Relaxed structures from a DFT study of Mn substituting for Al at the coincidence interface of RuAl(110) with N-terminated TiN(111)

They can include metastable forms and reference structures, such as a clean host or a free molecule. Learned potentials proposed many of the starting structures, and made any amorphous part.

A periodic cell (Al77MnN84Ru78Ti63, net moment 3 μB), relaxed in r2SCAN with the first 68 atoms held:
303
Lattice="-2.9827 8.4365 0 -17.8964 -4.2182 0 0.0428 -0.6317 20.9972" pbc="T T T"
Ti -6.276 -0.769 17.341
Ti -1.321 0.802 17.264
Ti -15.205 1.019 17.34
Ti -4.257 1.421 17.283
Ti -18.213 1.636 17.342
Ti -11.225 5.445 17.327
Ti -3.301 6.458 17.33
Ti -16.229 -4.036 17.393
Ti -11.24 -2.417 17.398
Ti -17.233 -1.185 17.447
Ti -9.238 -0.168 17.371
Ti -12.188 0.432 17.402
Ti -7.21 2.055 17.411
Ti -16.2 3.789 17.416
Ti -5.223 4.242 17.444
Ti -8.235 4.855 17.353
Ti -6.272 7.06 17.384
Ti -14.247 -1.791 17.511
Ti -10.185 2.658 17.452
Ti -13.209 3.204 17.458
Ti -2.273 3.633 17.485
N -17.883 -4.485 18.329
N -19.894 1.172 18.316
N -3.921 3.05 18.325
N -17.866 3.3 18.32
N -6.909 3.782 18.322
N -18.877 -1.853 18.401
N -2.942 0.342 18.428
N -14.887 2.618 18.404
N -9.933 4.431 18.433
N -4.916 5.973 18.383
N -15.898 -2.361 18.492
N -10.828 -0.698 18.526
N -16.986 0.495 18.493
N -5.899 0.877 18.505
N -8.864 1.602 18.53
N -11.845 2.06 18.506
N -12.892 4.904 18.521
N -12.853 -2.908 18.565
N -7.933 -1.406 18.616
N -13.88 -0.031 18.613
N -7.905 6.545 18.618
Ru -12.301 -0.96 19.931
Ru -15.267 -0.964 19.99
Ru -9.402 -0.799 20.03
Ru -6.415 -0.804 19.986
Al -1.974 1.276 20.005
Ru -18.279 -0.886 20.083
Ru -3.489 -0.833 20.1
Al -13.861 1.266 20.127
Ru -9.4 3.31 20.069
Ru -12.399 3.364 20.076
Al -10.833 5.459 20.068
Al -16.813 -3.007 20.161
Al -10.811 -3.02 20.215
Al -19.839 1.221 20.199
Al -16.813 1.253 20.227
Al -10.934 1.277 20.153
Al -7.927 1.266 20.227
Al -4.974 1.277 20.187
Ru -18.278 3.332 20.22
Ru -3.528 3.348 20.229
Ru -15.349 3.351 20.187
Ru -6.46 3.392 20.171
Al -7.901 5.463 20.235
Al -4.966 5.511 20.235
Ru -3.383 7.598 20.181
Al -13.825 -3.034 20.267
Ru -18.413 -2.362 1.166
Ru -15.412 -2.363 1.217
Ru -12.382 -2.339 1.227
Al -16.877 -0.258 1.243
Al -13.91 -0.262 1.242
Ru -15.365 1.83 1.18
Ru -12.413 1.83 1.156
Ru -9.447 1.831 1.207
Ru -18.372 1.862 1.206
Ru -6.459 1.861 1.219
Ru -3.456 1.89 1.181
Al -13.864 3.968 1.245
Al -10.919 3.962 1.205
Ru -12.384 6.109 1.183
Ru -9.461 6.093 1.154
Ru -6.479 6.089 1.246
Ru -3.479 6.078 1.212
Al -10.93 -0.248 1.261
Al -7.912 -0.243 1.274
Al -4.964 -0.233 1.27
Al -2.028 -0.244 1.26
Al -19.901 3.966 1.307
Al -16.863 3.969 1.318
Al -7.978 3.968 1.276
Al -4.989 3.982 1.347
Al -1.934 3.981 1.266
Al -16.919 -2.365 3.324
Al -13.901 -2.365 3.337
Al -10.897 -2.364 3.334
Ru -15.407 -0.257 3.333
Ru -12.416 -0.255 3.335
Ru -6.443 -0.249 3.348
Al -10.933 1.849 3.327
Al -19.871 1.863 3.34
Al -16.882 1.86 3.327
Al -13.902 1.852 3.318
Al -7.937 1.855 3.342
Al -4.945 1.864 3.339
Al -1.989 1.86 3.33
Ru -15.376 3.963 3.35
Ru -12.403 3.959 3.319
Ru -9.449 3.96 3.331
Al -10.915 6.073 3.324
Al -7.969 6.072 3.332
Al -4.963 6.073 3.345
Ru -18.379 -0.253 3.353
Ru -9.423 -0.256 3.351
Ru -3.477 -0.246 3.357
Ru -18.382 3.97 3.368
Ru -6.466 3.962 3.377
Ru -3.456 3.965 3.371
Ru -3.49 8.189 3.357
Ru -15.405 -2.373 5.426
Ru -12.396 -2.37 5.436
Ru -9.421 -2.37 5.442
Al -13.919 -0.264 5.438
Al -10.921 -0.256 5.433
Ru -15.4 1.853 5.449
Ru -12.43 1.852 5.432
Ru -9.421 1.853 5.429
Ru -9.439 6.067 5.448
Ru -6.459 6.072 5.443
Ru -18.404 -2.364 5.451
Al -16.898 -0.259 5.474
Al -7.912 -0.253 5.455
Al -4.967 -0.255 5.472
Al -2.004 -0.255 5.466
Ru -18.378 1.854 5.459
Ru -6.435 1.858 5.466
Ru -3.478 1.86 5.482
Al -19.883 3.963 5.459
Al -16.865 3.962 5.471
Al -13.893 3.958 5.468
Al -10.938 3.953 5.461
Al -7.952 3.962 5.461
Al -4.948 3.968 5.475
Al -1.981 3.966 5.483
Ru -3.47 6.072 5.456
Al -16.915 -2.369 7.485
Al -13.889 -2.366 7.473
Al -10.878 -2.374 7.527
Al -13.942 1.842 7.536
Al -10.909 1.834 7.464
Al -7.905 1.848 7.516
Al -10.914 6.056 7.525
Al -7.976 6.06 7.524
Al -4.955 6.065 7.536
Ru -15.398 -0.26 7.59
Ru -12.397 -0.262 7.562
Ru -9.432 -0.271 7.552
Ru -6.43 -0.273 7.637
Ru -3.502 -0.291 7.617
Ru -0.519 -0.284 7.573
Ru -18.412 -0.234 7.626
Al -2.016 1.848 7.559
Al -19.867 1.859 7.553
Al -16.903 1.854 7.552
Al -4.964 1.856 7.591
Ru -12.426 3.935 7.629
Ru -9.429 3.95 7.587
Ru -18.369 3.96 7.577
Ru -15.369 3.963 7.634
Ru -6.436 3.989 7.591
Ru -3.467 3.987 7.645
Al -19.904 4 9.527
Ru -18.379 -2.393 9.615
Ru -15.446 -2.362 9.576
Ru -12.466 -2.4 9.574
Mn -10.912 -0.362 9.625
Al -16.915 -0.29 9.569
Al -13.884 -0.253 9.604
Al -7.946 -0.281 9.554
Al -2.051 -0.229 9.584
Ru -12.323 1.823 9.577
Ru -9.377 1.771 9.606
Al -10.86 3.886 9.624
Al -7.917 3.918 9.568
Al -4.907 3.909 9.642
Al -16.932 3.966 9.632
Ru -9.375 -2.401 9.667
Al -5.013 -0.273 9.723
Ru -3.444 1.825 9.724
Ru -15.458 1.857 9.712
Ru -6.442 1.873 9.719
Al -1.973 3.914 9.683
Ru -18.466 1.928 9.812
Al -13.865 3.918 9.801
Ru -9.437 5.99 9.813
Ru -6.44 5.983 9.766
Ru -3.542 6.143 9.86
N -7.937 -1.346 11.176
N -0.006 -0.31 11.225
N -1.968 5.24 11.184
N -7.908 6.62 11.174
N -2.947 0.3 11.278
N -16.756 0.499 11.292
N -3.998 3.144 11.291
N -17.844 3.349 11.304
N -6.979 3.606 11.264
N -9.946 4.332 11.297
N -5.012 5.911 11.269
N -18.854 -1.62 11.383
N -5.911 0.778 11.367
N -14.859 2.844 11.389
N -12.901 4.87 11.362
N -12.865 -2.952 11.452
N -15.875 -2.304 11.472
N -10.907 -0.728 11.48
N -13.855 -0.174 11.49
N -8.944 1.439 11.477
N -11.907 2.156 11.476
Ti -13.565 1.581 12.31
Ti -2.634 2.002 12.339
Ti -16.507 2.177 12.344
Ti -5.657 2.551 12.346
Ti -19.493 2.785 12.291
Ti -14.523 -3.402 12.396
Ti -17.539 -2.795 12.381
Ti -9.571 -1.853 12.404
Ti -12.538 -1.255 12.45
Ti -7.609 0.361 12.431
Ti -10.614 0.973 12.402
Ti -8.631 3.155 12.385
Ti -3.653 4.775 12.396
Ti -6.601 5.378 12.428
Ti -4.602 7.627 12.4
Ti -15.526 -0.641 12.459
Ti -4.619 -0.237 12.466
Ti -18.54 -0.027 12.456
Ti -11.582 3.788 12.515
Ti -14.523 4.408 12.531
Ti -9.572 5.978 12.458
N -1.313 0.849 13.639
N -18.192 1.667 13.628
N -2.296 3.661 13.647
N -5.278 4.232 13.636
N -3.288 6.458 13.607
N -6.277 7.038 13.642
N -16.222 -4.009 13.666
N -14.21 -1.803 13.742
N -17.199 -1.171 13.691
N -6.277 -0.792 13.684
N -9.244 -0.185 13.724
N -12.226 0.433 13.748
N -15.204 1.052 13.697
N -4.285 1.444 13.656
N -7.262 2.025 13.68
N -10.235 2.637 13.727
N -13.212 3.232 13.742
N -16.204 3.843 13.729
N -8.251 4.841 13.651
N -11.226 5.469 13.695
N -11.219 -2.375 13.751
Ti -17.866 -4.541 14.817
Ti -2.969 0.264 14.841
Ti -15.883 -2.303 14.932
Ti -18.879 -1.708 14.867
Ti -7.906 -1.317 14.907
Ti -10.865 -0.722 14.938
Ti -13.869 -0.128 14.936
Ti -16.872 0.498 14.897
Ti -5.947 0.88 14.887
Ti -19.865 1.123 14.858
Ti -8.91 1.503 14.933
Ti -11.905 2.106 14.946
Ti -14.862 2.702 14.926
Ti -3.942 3.114 14.857
Ti -17.857 3.298 14.86
Ti -6.928 3.712 14.868
Ti -9.893 4.331 14.91
Ti -4.98 5.931 14.867
Ti -7.936 6.533 14.889
Ti -12.892 -2.9 14.975
Ti -12.874 4.948 14.952
N -1.642 -0.85 16.047
N -14.534 -3.431 16.126
N -17.536 -2.848 16.061
N -4.616 -0.256 16.103
N -18.538 -0.056 16.099
N -7.59 0.373 16.147
N -13.549 1.548 16.149
N -2.632 1.981 16.053
N -16.542 2.167 16.104
N -5.604 2.582 16.081
N -19.529 2.796 16.051
N -8.58 3.188 16.118
N -11.558 3.768 16.142
N -3.62 4.779 16.057
N -6.594 5.398 16.08
N -9.565 6.004 16.111
N -9.567 -1.828 16.156
N -12.556 -1.248 16.191
N -15.548 -0.673 16.165
N -10.564 0.979 16.162
N -14.529 4.364 16.155

A periodic cell (Al77MnN84Ru78Ti63, net moment 2.9 μB), relaxed in r2SCAN with the first 68 atoms held:
303
Lattice="-2.9827 8.4365 0 -17.8964 -4.2182 0 0.0428 -0.6317 20.9972" pbc="T T T"
Ti -6.276 -0.769 17.341
Ti -1.321 0.802 17.264
Ti -15.205 1.019 17.34
Ti -4.257 1.421 17.283
Ti -18.213 1.636 17.342
Ti -11.225 5.445 17.327
Ti -3.301 6.458 17.33
Ti -16.229 -4.036 17.393
Ti -11.24 -2.417 17.398
Ti -17.233 -1.185 17.447
Ti -9.238 -0.168 17.371
Ti -12.188 0.432 17.402
Ti -7.21 2.055 17.411
Ti -16.2 3.789 17.416
Ti -5.223 4.242 17.444
Ti -8.235 4.855 17.353
Ti -6.272 7.06 17.384
Ti -14.247 -1.791 17.511
Ti -10.185 2.658 17.452
Ti -13.209 3.204 17.458
Ti -2.273 3.633 17.485
N -17.883 -4.485 18.329
N -19.894 1.172 18.316
N -3.921 3.05 18.325
N -17.866 3.3 18.32
N -6.909 3.782 18.322
N -18.877 -1.853 18.401
N -2.942 0.342 18.428
N -14.887 2.618 18.404
N -9.933 4.431 18.433
N -4.916 5.973 18.383
N -15.898 -2.361 18.492
N -10.828 -0.698 18.526
N -16.986 0.495 18.493
N -5.899 0.877 18.505
N -8.864 1.602 18.53
N -11.845 2.06 18.506
N -12.892 4.904 18.521
N -12.853 -2.908 18.565
N -7.933 -1.406 18.616
N -13.88 -0.031 18.613
N -7.905 6.545 18.618
Ru -12.301 -0.96 19.931
Ru -15.267 -0.964 19.99
Ru -9.402 -0.799 20.03
Ru -6.415 -0.804 19.986
Al -1.974 1.276 20.005
Ru -18.279 -0.886 20.083
Ru -3.489 -0.833 20.1
Al -13.861 1.266 20.127
Ru -9.4 3.31 20.069
Ru -12.399 3.364 20.076
Al -10.833 5.459 20.068
Al -16.813 -3.007 20.161
Al -10.811 -3.02 20.215
Al -19.839 1.221 20.199
Al -16.813 1.253 20.227
Al -10.934 1.277 20.153
Al -7.927 1.266 20.227
Al -4.974 1.277 20.187
Ru -18.278 3.332 20.22
Ru -3.528 3.348 20.229
Ru -15.349 3.351 20.187
Ru -6.46 3.392 20.171
Al -7.901 5.463 20.235
Al -4.966 5.511 20.235
Ru -3.383 7.598 20.181
Al -13.825 -3.034 20.267
Ru -15.41 -2.351 1.218
Ru -18.41 -2.348 1.167
Ru -12.381 -2.327 1.226
Al -13.908 -0.252 1.245
Al -16.872 -0.246 1.247
Ru -15.363 1.842 1.18
Ru -12.411 1.842 1.157
Ru -9.445 1.842 1.207
Ru -18.37 1.873 1.206
Ru -6.457 1.873 1.218
Ru -3.454 1.902 1.181
Al -13.864 3.98 1.244
Al -10.915 3.974 1.203
Ru -12.383 6.12 1.183
Ru -9.459 6.105 1.153
Ru -6.477 6.102 1.246
Ru -3.477 6.089 1.212
Al -10.929 -0.237 1.263
Al -7.91 -0.231 1.275
Al -4.962 -0.222 1.271
Al -2.025 -0.231 1.258
Al -19.9 3.979 1.307
Al -16.863 3.981 1.317
Al -7.975 3.98 1.274
Al -4.986 3.994 1.347
Al -1.932 3.993 1.267
Al -16.911 -2.337 3.328
Al -13.896 -2.34 3.34
Al -10.895 -2.341 3.333
Ru -15.399 -0.23 3.34
Ru -12.409 -0.232 3.342
Al -19.869 1.89 3.341
Al -16.88 1.884 3.328
Al -13.899 1.875 3.32
Al -10.926 1.874 3.323
Al -7.93 1.878 3.34
Al -4.942 1.888 3.338
Al -1.985 1.886 3.328
Ru -15.374 3.988 3.349
Ru -12.397 3.983 3.312
Ru -9.442 3.985 3.328
Al -10.911 6.096 3.324
Al -7.964 6.097 3.331
Al -4.958 6.098 3.344
Ru -18.377 -0.225 3.354
Ru -9.42 -0.232 3.355
Ru -6.441 -0.226 3.35
Ru -3.473 -0.221 3.356
Ru -0.503 -0.22 3.357
Ru -18.379 3.998 3.368
Ru -6.462 3.987 3.375
Ru -3.452 3.991 3.371
Ru -18.4 -2.322 5.447
Ru -15.391 -2.331 5.436
Ru -12.389 -2.34 5.445
Ru -9.416 -2.336 5.438
Ru -15.4 1.896 5.45
Ru -12.414 1.888 5.42
Ru -9.41 1.891 5.423
Al -13.882 3.994 5.45
Ru -9.431 6.104 5.446
Ru -6.452 6.11 5.441
Al -16.891 -0.217 5.474
Al -13.904 -0.222 5.457
Al -10.912 -0.221 5.45
Al -7.907 -0.218 5.465
Al -4.961 -0.22 5.473
Al -1.996 -0.215 5.466
Ru -18.376 1.9 5.461
Ru -6.428 1.892 5.469
Ru -3.476 1.897 5.478
Al -19.877 4.007 5.458
Al -16.865 4.004 5.47
Al -10.928 3.991 5.453
Al -7.941 3.998 5.458
Al -4.946 4.005 5.472
Al -1.978 4.008 5.482
Ru -3.465 6.114 5.459
Al -16.907 -2.313 7.473
Al -13.867 -2.315 7.501
Al -10.863 -2.327 7.531
Ru -9.393 -0.226 7.55
Al -13.92 1.887 7.507
Al -10.886 1.886 7.454
Al -7.898 1.895 7.526
Al -2.018 1.895 7.549
Al -10.914 6.097 7.527
Al -7.963 6.104 7.522
Al -4.944 6.116 7.538
Ru -18.408 -0.182 7.62
Ru -15.397 -0.204 7.604
Ru -12.39 -0.214 7.581
Ru -6.416 -0.232 7.646
Ru -3.491 -0.249 7.612
Ru -0.503 -0.226 7.574
Al -19.869 1.915 7.555
Al -16.917 1.908 7.558
Al -4.958 1.899 7.594
Ru -18.352 4.021 7.593
Ru -15.381 4.008 7.646
Ru -12.426 3.981 7.6
Ru -9.418 4.004 7.578
Ru -6.429 4.031 7.592
Ru -3.469 4.035 7.643
Al -19.906 4.065 9.548
Ru -18.386 -2.309 9.599
Ru -15.46 -2.307 9.561
Ru -12.42 -2.337 9.603
Al -16.912 -0.19 9.583
Al -13.88 -0.206 9.597
Al -10.856 -0.245 9.553
Al -7.93 -0.224 9.567
Al -2.034 -0.169 9.577
Ru -9.37 1.848 9.628
Ru -12.309 1.89 9.565
Al -10.868 3.958 9.595
Al -7.901 3.971 9.572
Ru -9.364 -2.356 9.705
Al -5.002 -0.224 9.728
Ru -6.431 1.925 9.727
Ru -3.435 1.869 9.717
Ru -15.384 1.954 9.656
Al -4.903 3.962 9.651
Al -1.983 3.982 9.658
Mn -16.888 4.069 9.721
Ru -18.466 2.006 9.804
Al -13.834 3.983 9.775
Ru -9.423 6.032 9.808
Ru -6.434 6.044 9.764
Ru -3.537 6.209 9.875
N -7.936 -1.332 11.173
N -0.008 -0.341 11.244
N -1.951 5.232 11.182
N -7.914 6.607 11.19
N -2.956 0.304 11.27
N -3.996 3.147 11.292
N -17.86 3.322 11.34
N -6.982 3.599 11.273
N -9.945 4.327 11.284
N -5.016 5.886 11.269
N -12.889 -2.98 11.441
N -18.852 -1.653 11.402
N -10.934 -0.779 11.389
N -16.789 0.442 11.363
N -5.911 0.774 11.357
N -14.86 2.809 11.402
N -12.903 4.862 11.362
N -15.865 -2.341 11.476
N -13.858 -0.184 11.48
N -8.932 1.415 11.472
N -11.926 2.143 11.477
Ti -10.623 0.956 12.347
Ti -13.572 1.563 12.328
Ti -2.631 1.997 12.344
Ti -16.524 2.157 12.33
Ti -5.657 2.543 12.344
Ti -19.511 2.757 12.302
Ti -14.525 -3.439 12.429
Ti -17.531 -2.814 12.375
Ti -9.575 -1.86 12.416
Ti -7.609 0.346 12.447
Ti -8.635 3.147 12.383
Ti -3.657 4.763 12.398
Ti -6.607 5.368 12.421
Ti -4.608 7.618 12.392
Ti -12.547 -1.267 12.453
Ti -15.523 -0.666 12.451
Ti -4.62 -0.242 12.47
Ti -18.521 -0.052 12.469
Ti -11.589 3.779 12.502
Ti -14.534 4.391 12.529
Ti -9.566 5.972 12.455
N -1.317 0.834 13.642
N -18.196 1.649 13.641
N -5.281 4.226 13.638
N -3.291 6.447 13.611
N -6.278 7.032 13.639
N -16.224 -4.022 13.681
N -11.224 -2.383 13.739
N -14.209 -1.813 13.747
N -17.198 -1.194 13.7
N -6.28 -0.798 13.684
N -9.253 -0.194 13.713
N -12.222 0.417 13.737
N -15.203 1.032 13.706
N -4.29 1.439 13.658
N -7.263 2.018 13.681
N -10.24 2.621 13.713
N -13.213 3.223 13.741
N -2.3 3.651 13.653
N -16.203 3.826 13.731
N -8.253 4.831 13.65
N -11.23 5.459 13.689
Ti -17.866 -4.55 14.819
Ti -2.974 0.258 14.843
Ti -15.885 -2.313 14.936
Ti -18.885 -1.72 14.873
Ti -7.907 -1.328 14.907
Ti -10.865 -0.728 14.925
Ti -13.869 -0.141 14.94
Ti -16.867 0.485 14.9
Ti -5.952 0.875 14.889
Ti -19.868 1.107 14.867
Ti -8.917 1.492 14.927
Ti -11.9 2.093 14.937
Ti -14.867 2.696 14.925
Ti -3.944 3.104 14.861
Ti -17.856 3.283 14.871
Ti -6.93 3.706 14.868
Ti -9.9 4.325 14.905
Ti -12.876 4.937 14.95
Ti -4.982 5.927 14.866
Ti -7.941 6.527 14.887
Ti -12.889 -2.909 14.979
N -1.645 -0.855 16.048
N -14.532 -3.439 16.129
N -17.536 -2.855 16.064
N -4.617 -0.26 16.104
N -18.538 -0.064 16.102
N -7.593 0.369 16.146
N -13.548 1.543 16.147
N -2.633 1.975 16.055
N -16.54 2.158 16.107
N -5.609 2.577 16.082
N -19.531 2.789 16.054
N -8.584 3.183 16.114
N -11.558 3.761 16.139
N -3.623 4.774 16.059
N -6.596 5.394 16.08
N -9.567 5.998 16.111
N -9.568 -1.832 16.153
N -12.554 -1.252 16.19
N -15.544 -0.679 16.168
N -10.566 0.974 16.158
N -14.528 4.358 16.156

A periodic cell (Al77MnN84Ru78Ti63, net moment 3.1 μB), relaxed in r2SCAN with the first 68 atoms held:
303
Lattice="-2.9827 8.4365 0 -17.8964 -4.2182 0 0.0428 -0.6317 20.9972" pbc="T T T"
Ti -6.276 -0.769 17.341
Ti -1.321 0.802 17.264
Ti -15.205 1.019 17.34
Ti -4.257 1.421 17.283
Ti -18.213 1.636 17.342
Ti -11.225 5.445 17.327
Ti -3.301 6.458 17.33
Ti -16.229 -4.036 17.393
Ti -11.24 -2.417 17.398
Ti -17.233 -1.185 17.447
Ti -9.238 -0.168 17.371
Ti -12.188 0.432 17.402
Ti -7.21 2.055 17.411
Ti -16.2 3.789 17.416
Ti -5.223 4.242 17.444
Ti -8.235 4.855 17.353
Ti -6.272 7.06 17.384
Ti -14.247 -1.791 17.511
Ti -10.185 2.658 17.452
Ti -13.209 3.204 17.458
Ti -2.273 3.633 17.485
N -17.883 -4.485 18.329
N -19.894 1.172 18.316
N -3.921 3.05 18.325
N -17.866 3.3 18.32
N -6.909 3.782 18.322
N -18.877 -1.853 18.401
N -2.942 0.342 18.428
N -14.887 2.618 18.404
N -9.933 4.431 18.433
N -4.916 5.973 18.383
N -15.898 -2.361 18.492
N -10.828 -0.698 18.526
N -16.986 0.495 18.493
N -5.899 0.877 18.505
N -8.864 1.602 18.53
N -11.845 2.06 18.506
N -12.892 4.904 18.521
N -12.853 -2.908 18.565
N -7.933 -1.406 18.616
N -13.88 -0.031 18.613
N -7.905 6.545 18.618
Ru -12.301 -0.96 19.931
Ru -15.267 -0.964 19.99
Ru -9.402 -0.799 20.03
Ru -6.415 -0.804 19.986
Al -1.974 1.276 20.005
Ru -18.279 -0.886 20.083
Ru -3.489 -0.833 20.1
Al -13.861 1.266 20.127
Ru -9.4 3.31 20.069
Ru -12.399 3.364 20.076
Al -10.833 5.459 20.068
Al -16.813 -3.007 20.161
Al -10.811 -3.02 20.215
Al -19.839 1.221 20.199
Al -16.813 1.253 20.227
Al -10.934 1.277 20.153
Al -7.927 1.266 20.227
Al -4.974 1.277 20.187
Ru -18.278 3.332 20.22
Ru -3.528 3.348 20.229
Ru -15.349 3.351 20.187
Ru -6.46 3.392 20.171
Al -7.901 5.463 20.235
Al -4.966 5.511 20.235
Ru -3.383 7.598 20.181
Al -13.825 -3.034 20.267
Ru -18.41 -2.359 1.167
Ru -15.409 -2.362 1.219
Ru -12.381 -2.337 1.229
Al -16.873 -0.257 1.246
Al -13.907 -0.261 1.245
Ru -15.363 1.831 1.181
Ru -12.411 1.832 1.158
Ru -9.445 1.833 1.208
Ru -18.37 1.863 1.206
Ru -6.457 1.862 1.219
Ru -3.455 1.891 1.181
Al -13.863 3.97 1.245
Al -10.917 3.964 1.206
Ru -12.383 6.11 1.185
Ru -9.46 6.095 1.155
Ru -6.477 6.091 1.247
Ru -3.478 6.079 1.212
Al -10.928 -0.246 1.264
Al -7.911 -0.241 1.277
Al -4.964 -0.232 1.271
Al -2.025 -0.242 1.258
Al -19.899 3.967 1.306
Al -16.859 3.97 1.317
Al -7.976 3.971 1.276
Al -4.987 3.983 1.348
Al -1.932 3.982 1.268
Al -16.911 -2.363 3.328
Al -13.896 -2.362 3.343
Al -10.894 -2.361 3.337
Ru -15.398 -0.254 3.339
Ru -12.41 -0.252 3.344
Al -19.866 1.864 3.341
Al -16.878 1.86 3.326
Al -13.897 1.854 3.319
Al -10.93 1.854 3.328
Al -7.931 1.86 3.342
Al -4.943 1.869 3.342
Al -1.984 1.864 3.332
Ru -12.4 3.962 3.32
Ru -9.445 3.966 3.332
Al -10.913 6.078 3.327
Al -7.964 6.078 3.334
Al -4.959 6.076 3.349
Ru -18.373 -0.253 3.352
Ru -9.421 -0.251 3.359
Ru -6.443 -0.245 3.352
Ru -3.474 -0.241 3.354
Ru -18.375 3.972 3.365
Ru -15.372 3.966 3.352
Ru -6.463 3.969 3.378
Ru -3.452 3.969 3.373
Ru -3.485 8.192 3.354
Ru -15.395 -2.366 5.434
Ru -12.389 -2.366 5.445
Ru -9.419 -2.366 5.445
Ru -15.396 1.857 5.447
Ru -12.422 1.859 5.431
Ru -9.412 1.862 5.426
Al -19.869 3.968 5.445
Ru -9.432 6.075 5.449
Ru -18.396 -2.365 5.454
Al -16.893 -0.257 5.473
Al -13.903 -0.259 5.459
Al -10.916 -0.249 5.457
Al -7.907 -0.248 5.471
Al -4.962 -0.248 5.468
Al -1.998 -0.249 5.457
Ru -18.37 1.857 5.46
Ru -6.43 1.864 5.471
Ru -3.472 1.86 5.485
Al -16.859 3.968 5.471
Al -13.89 3.963 5.471
Al -10.933 3.961 5.463
Al -7.942 3.971 5.461
Al -4.942 3.972 5.475
Al -1.975 3.969 5.48
Ru -6.453 6.084 5.451
Ru -3.461 6.081 5.461
Al -16.917 -2.369 7.489
Al -13.875 -2.359 7.495
Al -10.869 -2.365 7.543
Al -13.947 1.847 7.533
Al -10.889 1.846 7.455
Al -19.855 1.859 7.548
Al -7.897 1.856 7.526
Al -10.91 6.063 7.529
Al -7.963 6.071 7.52
Al -4.941 6.059 7.54
Ru -15.403 -0.256 7.592
Ru -9.395 -0.262 7.555
Ru -6.399 -0.266 7.647
Ru -3.462 -0.285 7.644
Ru -0.528 -0.286 7.58
Ru -18.405 -0.234 7.628
Ru -12.4 -0.25 7.59
Al -16.899 1.863 7.553
Al -4.955 1.864 7.588
Al -2.005 1.855 7.556
Ru -12.423 3.938 7.62
Ru -18.367 3.967 7.575
Ru -15.366 3.97 7.631
Ru -9.418 3.967 7.584
Ru -6.431 3.997 7.599
Ru -3.457 3.984 7.645
Al -19.892 3.994 9.527
Ru -18.382 -2.416 9.616
Ru -15.456 -2.354 9.578
Ru -12.457 -2.395 9.618
Al -16.913 -0.281 9.57
Al -10.868 -0.31 9.563
Al -7.929 -0.26 9.562
Al -13.897 -0.239 9.598
Ru -9.372 1.806 9.625
Ru -12.313 1.853 9.568
Al -10.863 3.92 9.613
Al -7.911 3.926 9.575
Al -4.904 3.926 9.644
Al -16.921 3.989 9.632
Ru -9.363 -2.403 9.695
Mn -2.011 -0.239 9.658
Ru -3.433 1.825 9.716
Ru -15.457 1.868 9.714
Ru -6.422 1.889 9.72
Al -1.955 3.906 9.688
Al -4.998 -0.255 9.757
Ru -18.459 1.935 9.814
Al -13.866 3.927 9.79
Ru -9.42 6.003 9.81
Ru -6.429 6.02 9.756
Ru -3.515 6.113 9.839
N -7.939 -1.342 11.179
N -0.019 -0.294 11.211
N -1.972 5.241 11.181
N -5.005 5.922 11.245
N -7.909 6.611 11.179
N -3.018 0.326 11.294
N -16.761 0.498 11.296
N -4.003 3.14 11.281
N -17.846 3.352 11.302
N -6.98 3.597 11.269
N -9.945 4.33 11.294
N -18.855 -1.608 11.378
N -10.931 -0.766 11.415
N -5.924 0.773 11.374
N -14.866 2.843 11.395
N -12.902 4.865 11.368
N -12.876 -2.961 11.47
N -15.876 -2.305 11.476
N -13.849 -0.181 11.481
N -8.936 1.424 11.479
N -11.925 2.159 11.472
Ti -13.574 1.577 12.309
Ti -2.633 2.008 12.334
Ti -16.514 2.18 12.346
Ti -19.507 2.79 12.283
Ti -14.532 -3.407 12.401
Ti -17.542 -2.792 12.376
Ti -9.573 -1.853 12.412
Ti -7.612 0.35 12.446
Ti -10.622 0.966 12.35
Ti -5.662 2.548 12.35
Ti -8.634 3.15 12.386
Ti -3.659 4.783 12.393
Ti -6.608 5.376 12.412
Ti -4.609 7.635 12.402
Ti -12.544 -1.249 12.469
Ti -15.53 -0.641 12.455
Ti -4.622 -0.233 12.481
Ti -18.544 -0.021 12.456
Ti -11.589 3.786 12.515
Ti -14.525 4.407 12.529
Ti -9.572 5.972 12.46
N -1.317 0.853 13.634
N -18.198 1.67 13.627
N -2.303 3.665 13.646
N -5.282 4.234 13.632
N -8.252 4.836 13.649
N -3.293 6.461 13.602
N -6.277 7.036 13.637
N -16.228 -4.008 13.665
N -11.22 -2.377 13.75
N -14.213 -1.803 13.744
N -17.202 -1.168 13.691
N -6.284 -0.794 13.689
N -9.254 -0.19 13.718
N -12.225 0.429 13.74
N -15.205 1.05 13.696
N -4.291 1.448 13.664
N -7.265 2.022 13.684
N -10.24 2.627 13.717
N -13.214 3.228 13.743
N -16.206 3.84 13.734
N -11.229 5.465 13.693
Ti -17.871 -4.537 14.812
Ti -2.972 0.267 14.842
Ti -15.885 -2.301 14.932
Ti -18.882 -1.709 14.863
Ti -7.908 -1.325 14.91
Ti -10.864 -0.723 14.93
Ti -13.877 -0.129 14.938
Ti -16.873 0.499 14.898
Ti -5.955 0.878 14.895
Ti -19.87 1.125 14.858
Ti -8.916 1.498 14.929
Ti -11.904 2.095 14.94
Ti -14.864 2.7 14.927
Ti -3.943 3.113 14.858
Ti -17.862 3.295 14.861
Ti -6.93 3.713 14.866
Ti -9.898 4.328 14.909
Ti -4.983 5.933 14.862
Ti -7.937 6.532 14.886
Ti -12.894 -2.904 14.979
Ti -12.875 4.944 14.954
N -1.644 -0.85 16.045
N -19.532 2.797 16.05
N -14.536 -3.431 16.127
N -17.539 -2.848 16.06
N -4.618 -0.258 16.105
N -18.541 -0.054 16.098
N -7.593 0.371 16.147
N -13.549 1.548 16.149
N -2.633 1.982 16.053
N -16.544 2.167 16.105
N -5.606 2.581 16.081
N -8.582 3.185 16.116
N -11.558 3.764 16.14
N -3.623 4.781 16.055
N -6.594 5.397 16.079
N -9.566 6.001 16.111
N -9.569 -1.83 16.156
N -12.557 -1.248 16.189
N -15.549 -0.673 16.166
N -10.566 0.977 16.16
N -14.531 4.363 16.156
